{"formula": "Mg2Zr2Pt3", "sg": "R3m", "xc": "r2SCAN", "absorption of a small sphere in water (400 to 700 nm) [μm²/μm³]": 18, "absorption of a small sphere in water (700 to 1350 nm) [μm²/μm³]": 4.1}
{"formula": "Ti3Ir2Zn", "sg": "#164", "xc": "r2SCAN", "mean Bader basin volume (Ti) [Å³]": 9.6, "mean Bader basin volume (Ir) [Å³]": 24.1, "mean Bader basin volume (Zn) [Å³]": 13.8}
{"formula": "Au6Sn2Ge", "sg": "C2/m", "xc": "r2SCAN", "interband ε2 (3 eV)": 9.4, "interband ε2 (5 eV)": 4.9}
{"formula": "olivine-type NaSmGeO4", "xc": "r2SCAN", "bulk modulus [GPa]": 90}
{"formula": "C13H8BrNOS", "sg": "#4", "xc": "r²SCAN+rVV10", "field gradient Vzz (Br) [×10²¹ V/m²]": 73.0, "field gradient's asymmetry (Br)": 0.10, "quadrupole coupling size (Br) [MHz]": 545, "highest NQR line (Br) [MHz]": 273}
{"formula": "K2NaMnF6", "sg": "#139", "xc": "r²SCAN+U shifted to the HSE06 gap", "refractive index at long wavelengths": 1.45, "electronic permittivity": 2.10, "refractive index at 589 nm": 1.46, "birefringence at long wavelengths": 0.052, "birefringence at 589 nm": 0.055, "Abbe number": 59}
{"formula": "Fr2Al2As2O7", "sg": "#44", "xc": "HSE06", "calculated band gap [eV]": 4.76}
{"formula": "MnTaTe4", "sg": "#164", "xc": "r²SCAN+rVV10", "elastic constant (C11) [GPa]": 86.9, "elastic constant (C12) [GPa]": 19.8, "elastic constant (C13) [GPa]": 17.6, "elastic constant (C33) [GPa]": 29.0, "elastic constant (C44) [GPa]": 7.7, "elastic constant (C14) [GPa]": -4.3}
{"formula": "K3BeZr6Cl15", "sg": "C2/c", "xc": "r²SCAN+rVV10", "electron effective mass [electron masses]": 15.00}
{"formula": "K2Pa2USe6", "sg": "C2/m", "xc": "r²SCAN+rVV10", "formation energy [eV per atom]": -1.59}
{"formula": "Ni2ScTaO6", "sg": "#146", "xc": "r²SCAN+U", "energy above hull [meV/atom]": 39, "density [g/cm³]": 6.72, "formation energy with spin-orbit coupling [eV/atom]": -2.601}
{"formula": "La6IrGa2", "sg": "#38", "xc": "r2SCAN", "mean Bader charge (La) [e]": 0.98, "mean Bader charge (Ir) [e]": -2.35, "mean Bader charge (Ga) [e]": -1.77}
{"formula": "Sr5Pt2Ag2", "sg": "Cmce", "xc": "r2SCAN", "formation energy [eV per atom]": -0.54}
{"formula": "Cu2MgCr4S8", "sg": "#166", "xc": "r2SCAN", "field gradient Vzz (Cu) [×10²¹ V/m²]": -1.83, "field gradient's asymmetry (Cu)": 0.00, "quadrupole coupling size (Cu) [MHz]": 9.76, "highest NQR line (Cu) [MHz]": 4.88, "field gradient Vzz (Mg) [×10²¹ V/m²]": -1.49, "field gradient's asymmetry (Mg)": 0.00}
{"formula": "UIr2", "sg": "Fd-3m", "xc": "r2SCAN", "mean Bader charge (U) [e]": 1.49, "mean Bader charge (Ir) [e]": -0.75}
{"formula": "Sc3Ta2NbC6", "sg": "#12", "xc": "r2SCAN", "shear modulus [GPa]": 184, "Young's modulus [GPa]": 440, "Poisson ratio": 0.20, "density [g/cm³]": 7.81, "hydrostatic bulk modulus [GPa]": 241, "universal anisotropy index": 0.03}